Simulation summary

Formula; Symmetry; Functional; Volume [Å³ per atom]
tetragonal ordered Ta0.75Nb0.25Zn; #107; DFT-PBEsol; 16.3
trigonal MgCd2S2Te; #156; PET-MAD-S 1.6 (machine-learned potential); 27.5